Computed values

When a W atom (bonded to 5 Cl, and to Ni of the surface) of intact adsorbed WCl5 on bare NiAl (110) substrate (adsorbed at a surface density of 1.08 × 10¹⁴ per cm²) is calculated with r2SCAN+rVV10, the shortest W-Cl bond distance is 2.35 Å, the largest bonded W–Cl distance is 2.46 Å, the length of the W-Ni bond to the substrate is 2.43 Å and the vertical distance above the highest heavy atom of the adsorbate-free surface is 2.2 Å. We ran r2SCAN+rVV10 on a W atom (in Cl4W; bonded to 4 Cl, and to Si and 2 Ni of the surface) of reacted WCl6 (split into Cl4W (on Ni and Si) and 2 × Cl (on Si)) on bare NiSi (010) substrate (Pnma axes, b < a, c) (adsorbed at a surface density of 0.89 × 10¹⁴ per cm²) (remark: the thin slab distorts; the surface is metastable, as it has a lower form; other products may be lower) and found that its shortest W-Cl bond distance is 2.26 Å, its largest bonded W–Cl distance is 2.41 Å, its length of the W-Si bond to the substrate is 2.42 Å, its minimum adsorbate–substrate bond length d(W–Ni) is 2.63 Å, its W-Ni bond length to surface (max) is 2.72 Å and its vertical distance above the highest heavy atom of the adsorbate-free surface is 2.2 Å. When a W atom (in Cl2W; bonded to 2 Cl, and to 4 Si and 3 Co of the surface) of reacted WCl5 (split into Cl2W (on Co and Si), 2 × Cl (on Si) and Cl (on Co and Si)) on bare CoSi2(111), ending in a Si-Co-Si trilayer (coverage 0.91 per nm²) is calculated with r2SCAN+rVV10 (remark: other products may be lower), the shortest W-Cl bond distance is 2.28 Å, the largest bonded W–Cl distance is 2.61 Å, the minimum adsorbate–substrate bond length d(W–Si) is 2.41 Å, the W-Si bond length to surface (max) is 2.59 Å, the minimum adsorbate–substrate bond length d(W–Co) is 2.59 Å and the W-Co bond length to surface (max) is 2.73 Å.